Computed values

compound	space group	case	functional	result	experiment
MgO	Fm-3m	+2% biaxial strain in the (001) plane	DFT-PBEsol	lowest optical phonon at the zone centre (negative if imaginary) 330.6 cm⁻¹; mean electronic relative permittivity 3.201; long-wavelength refractive index (mean over directions) 1.789; birefringence (extraordinary less ordinary index) -0.022	unstrained MgO (Fm-3m): electronic permittivity 3 (square of refractive index), refractive index 1.74 (at 589 nm)
MoSSe	-	2D slab, biaxially strained in plane by +2%	DFT-PBEsol	lowest optical phonon at the zone centre (negative if imaginary) 204.1 cm⁻¹	-
TiHI	P63/mmc	-	SevenNet-0 (machine-learned potential)	lowest optical phonon at the zone centre (negative if imaginary) -60.07 cm⁻¹	-
ZrIn3N4	Pm-3m	-	DFT-PBEsol	lowest optical phonon at the zone centre (negative if imaginary) 117.6 cm⁻¹	-
ZnZrO3	No. 161	-	SevenNet-l3i5 (machine-learned potential)	lowest optical phonon at the zone centre (negative if imaginary) 60.32 cm⁻¹	-
CrSi2	P6422	-	DFT-PBE	lowest optical phonon at the zone centre (negative if imaginary) 203.3 cm⁻¹	-
RuNiAl2	No. 123	-	MACE-MPA-0 (machine-learned potential)	lowest optical phonon at the zone centre (negative if imaginary) 173.7 cm⁻¹	-
WZ AlAs	-	biaxial ε∥ = -3%, (10-10) plane	AM05	lowest optical phonon at the zone centre (negative if imaginary) 59.08 cm⁻¹	-
Na2Au4CdS4	No. 72	-	PET-MAD-S 1.6 (machine-learned potential)	lowest optical phonon at the zone centre (negative if imaginary) 29.24 cm⁻¹	-
wurtzite AlN	-	-	PET-MAD-S 1.6 (machine-learned potential)	lowest optical phonon at the zone centre (negative if imaginary) 248.5 cm⁻¹	-
Pb2SnZr3O9	P4/mmm	-	SevenNet-l3i5 (machine-learned potential)	lowest optical phonon at the zone centre (negative if imaginary) -159.6 cm⁻¹	-
SrBa2F6	No. 164	-	DFT-PBEsol	lowest optical phonon at the zone centre (negative if imaginary) 59.52 cm⁻¹; mean electronic relative permittivity 2.382; long-wavelength refractive index (mean over directions) 1.543; birefringence (extraordinary less ordinary index) 0.000	-
MgNiZn	No. 74	-	SevenNet-l3i5 (machine-learned potential)	lowest optical phonon at the zone centre (negative if imaginary) 52.86 cm⁻¹	-
Sc3AlO6	No. 8	-	MACE-MPA-0+D3(BJ) (machine-learned potential)	lowest optical phonon at the zone centre (negative if imaginary) 57.98 cm⁻¹	-
CrMn3O6	R3	-	PET-OMat-S (machine-learned potential)	lowest optical phonon at the zone centre (negative if imaginary) 172.6 cm⁻¹	-
beta-MoSi2	No. 180	-	PET-OMat-S (machine-learned potential)	lowest optical phonon at the zone centre (negative if imaginary) 179.6 cm⁻¹	-
CdCrSeTe	No. 160	-	PET-OMat-S (machine-learned potential)	lowest optical phonon at the zone centre (negative if imaginary) 31.47 cm⁻¹	-
Ta2NiS5	No. 63	biaxial ε∥ = +1%, (010) plane	PET-OMAD-S+D3(BJ) (machine-learned potential)	lowest optical phonon at the zone centre (negative if imaginary) 43.40 cm⁻¹	-
Ge7SeTe6	No. 146	-	DFT-PBEsol	lowest optical phonon at the zone centre (negative if imaginary) 64.99 cm⁻¹	-
fluorite-type NiSi2	-	biaxial ε∥ = +0.75%, (001) plane	GFN1-xTB (tight binding)	lowest optical phonon at the zone centre (negative if imaginary) 171.5 cm⁻¹	-
Ga2AlBAs4	No. 156	-4.5% uniaxial deformation along [1-100]	PET-OMAD-S (machine-learned potential)	lowest optical phonon at the zone centre (negative if imaginary) 45.49 cm⁻¹	-
SiS2	P21/c	+0.5% biaxial strain in the (100) plane	PBE+D3(BJ)	lowest optical phonon at the zone centre (negative if imaginary) 80.16 cm⁻¹	-
ZnCd2S2Se	P3m1	-	PET-OMat-S (machine-learned potential)	lowest optical phonon at the zone centre (negative if imaginary) 37.91 cm⁻¹	-
MgCdSe2	R3m	on the lattice of MgZnSe2	PET-MAD-S 1.6 (machine-learned potential)	lowest optical phonon at the zone centre (negative if imaginary) 26.72 cm⁻¹	-